Simulation summary

acetylacetone (enol) adsorbed on bare β-Si3N4(10-10), 0.76 intact molecules per nm² by r2SCAN+rVV10 (remark: not checked against measurements; at best metastable, as a reacted form is lower in r2SCAN+rVV10; a bond of the surface opens) -> adsorption energy (negative if bound) -3.46 eV
In-Zn-O in the amorphous phase (In:Zn at. ratio 5:1), Zn atom (neighbours O at 1.91, 1.91, 2.04 and 2.09 Å; nearest metal Zn at 2.68 Å), pristine structure from quench run 3 by LAK ΔSCF on r2SCAN geometries (remark: not checked against measurements; a learned potential made the glass) -> ΔBE(Zn 2p) relative to the Zn mean in the defect-free film -0.16 eV
amorphous GeS2, reaction S-S + NH3 → S-NH2 + H-S of one molecule with one S-S bond, at one 2.06 Å bond picked as typical, with the attacked S bonded to 1 S and 1 Ge, and the leaving S to 1 S and 1 Ge at an angle of 94° to the bond by rev-vdW-DF2 on r2SCAN+rVV10 geometries (remark: barely checked against measurements; a learned potential made the glass; probably about 0.2 eV too low, to judge by coupled cluster on molecules; the highest of 2 saddles; includes a lasting rearrangement of the glass) -> ETS (vs. free gas + empty glass) 1.75 eV
hydroxylated β-Ga2O3(010) with 5.8 terminal and 5.8 bridging OH/nm², reaction OH* + H2O2 → OOH* + H2O (surface group's replacement), A = 1.37 nm² per surface cell by r2SCAN+rVV10 (remark: not checked against measurements) -> ΔE_ads before reaction (negative if bound) -1.09 eV, reaction energy with both reactants and products at infinite separation 0.35 eV, ΔE_rxn from the separated reactants to the separated products, at the most favourable site found -0.20 eV, reaction energy excluding product desorption (separated reactants to adsorbed products) -0.95 eV, E_des (product) 1.30 eV
Ge on Ga's site near the interface of amorphous HfO2 on amorphous InGaZnO4, 2.9 Å into the amorphous InGaZnO4 from interface 1 by HSE (remark: one site in one model; shallow levels aren't counted) -> only stable charge state within the gap of amorphous InGaZnO4 1 e
the reaction CH3CHCH2* → CH2CHCH2* + H* on Ir(211) precovered with 7.3 CO per nm², 1.09 nm² cell by harmonic transition-state theory on rev-vdW-DF2 (remark: this method missed its lab check on clean surfaces' barriers; the layer has a lower arrangement that the search missed; the barrier may be too high, as the path starts above the reactants' lowest state; the layer rearranges into a higher form than its reference, and a lower one may exist; any barrier to entering the layer is left out) -> log10 of the reactive sticking coefficient at 300 °C, neglecting site blocking by the layer 0.0
4H-SiC (P63mc), C on Si's site next to interstitial F, on the hexagonal site of Si, net spin 1 μB at charge 0 and 0 μB at charge -1, in a metastable form at charge -1 by HISS + one-dimensional multiphonon theory with HSE06 coupling (remark: one charge is never the lowest (negative U); the pair isn't bound at some charges; such values missed their lab check badly, and real capture can be far faster) -> direct MPE electron capture cross section at 300 K (initial charge 0) 1.2e-15 cm²
a Ga dangling bond (backed by three N) with added NH2 near the interface of Al2O3 on Al0.25Ga0.75N(0001), 0.8 Å into the Al0.25Ga0.75N from interface 1, the Ga face, (0001), of Al0.25Ga0.75N against Al2O3 by TASK (remark: one site in one model; a metastable level in HSE06; the glass itself may hold the carrier; a lower structure may be missing; the passivant also bonds to other atoms; its depth differs with its charge; the same calculation in HSE06 missed its lab check) -> Et − Ev (+1/0), Al0.25Ga0.75N 0.03 eV
CH2C(CH)CH2 on the (001) face of Al/Cu-terminated η2-CuAl in the b < c < a setting by r2SCAN+rVV10//rev-vdW-DF2 (remark: the same calculation in rev-vdW-DF2 missed its lab check) -> formation energy relative to CH4(g) and H2(g) 3.88 eV
uncovered (111) face of In2O3 in its bixbyite form, N atom (bonded to 2 C and Hf, and to In of the surface; one of 2 alike) of intact adsorbed Hf(NMe2)4, θ = 0.56 nm⁻² by HSE06 ΔSCF on r2SCAN+rVV10 geometries (remark: not checked against measurements) -> ΔEB(N 1s) vs. N bonded to 2 C and 1 Hf in Hf(NMe2)4(g) 0.78 eV
adsorbate-free Al(111), band of the bend of CH bonded to two C and Ru (the 6th highest in wavenumber of 6 such; 3 modes per cell) at the reacting site after the step RuCp2 → Ru(C5H5)* + C5H5*, in-plane cell area of 1.1 nm² by r2SCAN+rVV10 (remark: not checked against measurements; the product may have lower forms) -> out-of-plane IR intensity per cell 55 km/mol
ordinary Ge-Ge bond near the interface between GeO2 and Ge(001) (model 2), 0.3 Å into the Ge from interface 1, at a site bonded to 3 Ge + 1 O by HSE (remark: one site in one model) -> net magnetic moment (spin only) in charge state +2 0.00 μ_B, shortest distance across the site, Ge-Ge (charge state +2) 3.66 Å
otherwise hydrogen-covered InN(0001) surface, reaction In(CH3)3(g) + NH2* → NH(In(CH3)2)* + CH4(g) (exchange with a surface group; the two bonds swap partners) at a surface In atom, 3/4 ML H, with an H-terminated In neighbour, 1.30 nm² supercell by transition-state theory on r2SCAN+rVV10 (remark: not checked against measurements; a lower path may exist; the surface rearranged as it relaxed) -> log10 k_ads→TS (k in s⁻¹) at 400 °C 4.2, log10 k_ads→TS (k in s⁻¹) at 550 °C 5.6, log10 k_ads→TS (k in s⁻¹) at 700 °C 6.6
HfZrO4 (Pc), N on O's site next to Y on Zr's site, polar orthorhombic phase, Hf and Zr in alternate (001) planes, charge +1, spin 1/2, on the O site with 2 Hf and 1 Zr at a mean 2.11 Å, about C1 symmetry, nucleus: O with 2 Hf at 2.06 to 2.24 Å, 1 Zr at 2.15 Å and 1 Y at 2.34 Å, 2.77 Å from the atom with the most spin by DD-PBE0 on HSE06 geometries -> isotropic ¹⁷O HFCC -2.87 MHz, electron–nuclear dipolar coupling constant T for ¹⁷O (A∥ = A_iso + 2T) -2.04 MHz, nuclear quadrupole coupling constant of ¹⁷O 1.26 MHz, Voronoi spin population of the atom 0.009 electrons
monoclinic HfO2(001) film with Ti3AlC(001) top and bottom electrodes, interstitial B (0.6 Å outside the electrode's outer plane; nearest its centre are B at 0.0 Å, Al at 2.1 Å and Al at 2.1 Å) in a stack by PBEsol on r2SCAN geometries (remark: atoms' shifts narrowly missed their lab check; one small model of the interface; the stack's own moments are left out) -> defect-induced Al 2p core-level binding energy shift (initial-state approximation, mean of 2 atoms at 2.1 Å from the defect centre) -0.11 eV, defect-induced initial-state Ti 2p core-level shift for one atom 2.2 Å from the defect center -0.21 eV, defect-induced initial-state Ti 2p core-level shift for one atom 2.3 Å from the defect center -0.17 eV, defect-induced initial-state Ti 2p core-level shift for one atom 2.4 Å from the defect center -0.07 eV, defect-induced initial-state Hf 4f core-level shift for one atom 2.6 Å from the defect center -0.07 eV, defect-induced initial-state O 1s core-level shift for one atom 2.9 Å from the defect center -0.31 eV
adsorbate-free Ta(110), surface Ta atom (bonded to 14 Ta, and to N of the adsorbate; 2.2 Å below the adsorbate-free surface's top heavy atom) beside reacted NO (split into N (on Ta) and O (on Ta)), θ = 0.81 nm⁻² by r2SCAN on r2SCAN+rVV10 geometries (remark: other products may be lower) -> atoms-in-molecules (AIM) charge on Ta in the ground state 0.32 e, QTAIM charge of Ta in the presence of the core hole, including the hole's charge -0.56 e